With PET-MAD (a learned potential), we obtain for the ruthenium (10-12) grain boundary co-doped with carbon (interstitial site 3) and oxygen (tight substitutional site) a grain boundary segregation energy per defect of -0.861 eV, an E_GB of -0.869 J/m^2 and a grain boundary expansion of 1.20 angstrom.

Calculations on a Σ13(510) grain boundary in Cu with S in hole 1 and its roomy atom taken out and its tight atom taken out with PET-MAD (a learned potential) yield a grain boundary segregation energy per defect of -0.756 eV and a grain boundary expansion of 1.00 angstrom.

With r2SCAN (our DFT code, on a learned potential's structure, mesh ang: 32), we obtain for a (10-13) Ru GB with C solute in interstitial void 1 a grain boundary segregation energy per defect of -1.11 eV.

Calculations on the Σ17(530) Cu GB with O_Cu at the tight site with PET-MAD (a learned potential) yield a grain boundary segregation energy per defect of -1.20 eV, an E_GB of 0.391 J/m^2 and a grain boundary expansion of 0.396 angstrom.

With PET-MAD (a learned potential), we obtain for a Σ3(112) boundary in molybdenum containing an interstitial carbon impurity at site 2 a grain boundary segregation energy per defect of -1.33 eV, an E_GB of -1.17 J/m^2 and a grain boundary expansion of 0.456 angstrom.

With PET-MAD (a learned potential), we obtain for a (10-11) grain boundary in Ru with S in hole 2 and its roomy atom taken out, in a 2-fold cell a grain boundary segregation energy per defect of -1.05 eV, an E_GB of 0.497 J/m^2 and a grain boundary expansion of 0.668 angstrom.

With PET-MAD (a learned potential), we obtain for a Σ3 twist (110) grain boundary in Mo with O in hole 1 and S for its tight atom, in a 2-fold cell a grain boundary segregation energy per defect of -1.10 eV, an E_GB of -0.18 J/m^2 and a grain boundary expansion of 0.504 angstrom.

Calculations on a Σ11(113) Co GB with P inserted interstitially at position 1 with PET-OMATPES (a learned potential) yield a grain boundary segregation energy per defect of -0.289 eV, an E_GB of 0.129 J/m^2 and a grain boundary expansion of 1.04 angstrom.

With r²SCAN, we obtain for a Σ = 7 (123) CSL boundary in molybdenum with P inserted at interstitial position 1 and Cl in place of Mo at the roomy position a grain boundary segregation energy per defect of -1.84 eV, an E_GB of -1.14 J/m^2, a grain boundary expansion of 1.76 angstrom and a specific resistance of 1.482 fΩ m².

Calculations on a Σ17(410) grain boundary in Mo with a vacancy at the loose site with PET-MAD (a learned potential) yield a grain boundary segregation energy per defect of 0.497 eV, an E_GB of 3.08 J/m^2 and a grain boundary expansion of 0.533 angstrom.

Calculations on a Σ13(320) grain boundary in Cu with its roomy atom taken out and its tight atom taken out with PET-MAD (a learned potential) yield a grain boundary segregation energy per defect of -1.17 eV and a grain boundary expansion of 0.289 angstrom.

Calculations on the Ru (10-14) GB co-doped with S (interstitial position 1) and C (large-volume substitutional position) with PET-MAD (a learned potential) yield a grain boundary segregation energy per defect of -0.891 eV, an E_GB of 0.517 J/m^2 and a grain boundary expansion of 0.841 angstrom.

With LDA (VASP, on a learned potential's structure), we obtain for a Σ5(210) Rh GB with O_i at site 1 a grain boundary segregation energy per defect of -1.59 eV and an E_GB of 0.0922 J/m^2.

Calculations on a Σ = 19 (331) grain boundary in Co with N inserted into cavity 1 with r²SCAN yield a grain boundary segregation energy per defect of -0.808 eV, an E_GB of 0.381 J/m^2, a grain boundary expansion of 0.395 angstrom and a specific resistance of 0.9717 fΩ m².

Calculations on a Σ5(310) boundary in tungsten modeled in a 2-fold cell with an interstitial sulfur impurity at site 1 with PET-MAD (a learned potential) yield a grain boundary segregation energy per defect of -3.50 eV and a grain boundary expansion of 0.533 angstrom.

With PET-MAD (a learned potential), we obtain for a Σ11(113) grain boundary in Ir with H in hole 2 and P for its tight atom a grain boundary segregation energy per defect of -0.363 eV, an E_GB of -0.489 J/m^2 and a grain boundary expansion of 1.24 angstrom.

Calculations on a Σ3(112) grain boundary in W with C in hole 1 and C in hole 3 and S for its roomy atom, in a 2-fold cell with PET-MAD (a learned potential) yield a grain boundary segregation energy per defect of -1.55 eV and a grain boundary expansion of 1.17 angstrom.

Calculations on a Σ27(115) grain boundary in Rh with F for its roomy atom and F for its tight atom with r²SCAN yield a grain boundary segregation energy per defect of -1.64 eV, an E_GB of -1.39 J/m^2, a grain boundary expansion of 1.73 angstrom and a specific resistance of 0.7684 fΩ m².

With PET-MAD (a learned potential, grain ang: 16, relaxed ang: 12), we obtain for a (21-30) GB in Ru interstitially doped with O at positions 1 and 2 a grain boundary segregation energy per defect of -1.63 eV, an E_GB of -0.213 J/m^2 and a grain boundary expansion of 0.508 angstrom.

Calculations on the second variant of the Σ17(410) grain boundary in tungsten with boron occupying interstice 1 with PET-MAD (a learned potential) yield a grain boundary segregation energy per defect of -3.64 eV and a grain boundary expansion of 0.333 angstrom.

With PET-MAD (a learned potential), we obtain for a 2-fold supercell of the Σ11(332) molybdenum boundary with S solute occupying the compressed lattice site a grain boundary segregation energy per defect of -1.67 eV and a grain boundary expansion of 0.338 angstrom.

Calculations on a Σ3(112) grain boundary in Ir with P for its roomy atom with PET-MAD (a learned potential) yield a grain boundary segregation energy per defect of -1.11 eV and a grain boundary expansion of 0.934 angstrom.

Calculations on a Σ5(310) Cu grain boundary with C at interstitial site 1 and O at the loose substitutional site with PET-MAD (a learned potential) yield a grain boundary segregation energy per defect of -0.6 eV, an E_GB of -0.00628 J/m^2 and a grain boundary expansion of 1.40 angstrom.

Calculations on a Σ9(221) grain boundary in Ir with Si in hole 1 with PET-MAD (a learned potential, grain ang: 20, relaxed ang: 14) yield a grain boundary segregation energy per defect of -0.764 eV and a grain boundary expansion of 0.704 angstrom.

With r2SCAN (VASP, mesh ang: 45), we obtain for a Σ27(115) CSL boundary in cobalt with interstices 1 and 3 each occupied by H and the tight-site host atom replaced by Si a grain boundary segregation energy per defect of -0.216 eV and an E_GB of 0.542 J/m^2.

Calculations on the Σ11(113) Cu GB in a 2-fold simulation cell with solute C inserted into interstitial void 1 with r2SCAN (our DFT code, on a learned potential's structure, coarse mesh) yield a grain boundary segregation energy per defect of -0.952 eV and an E_GB of -0.37 J/m^2.

Calculations on a Σ13(510) grain boundary in W with Cl at interstitial sites 1 and 2 with PET-MAD (a learned potential) yield a grain boundary segregation energy per defect of -3.05 eV, an E_GB of -1.60 J/m^2 and a grain boundary expansion of 1.18 angstrom.

Calculations on the Ru (10-13) grain boundary (structure 2) with vacancies at both the loose and tight sites with r2SCAN (our DFT code, on a learned potential's structure, mesh ang: 32) yield a grain boundary segregation energy per defect of -0.899 eV and an E_GB of 3.95 J/m^2.

Calculations on a Σ5(310) grain boundary in Mo with C in hole 1 and S in hole 2 and O for its tight atom with PET-MAD (a learned potential) yield a grain boundary segregation energy per defect of -1.69 eV and a grain boundary expansion of 1.86 angstrom.

Calculations on Mo Σ13(320) GB + S_i (site 1) + C_i (site 2) with r2SCAN (our DFT code, relaxing) yield a grain boundary segregation energy per defect of -2.42 eV, a grain boundary expansion of 0.551 angstrom and a specific resistance of 1.114 fΩ m².

With PET-MAD (a learned potential), we obtain for the Mo Σ3(112) grain boundary with B substituted at the tight site a grain boundary segregation energy per defect of -1.35 eV, an E_GB of -1.19 J/m^2 and a grain boundary expansion of 0.506 angstrom.

Calculations on a Σ5(210) grain boundary in Co with B in hole 1 and O in hole 2 with PET-OMATPES (a learned potential) yield a grain boundary segregation energy per defect of -1.64 eV, an E_GB of -2.31 J/m^2 and a grain boundary expansion of 1.43 angstrom.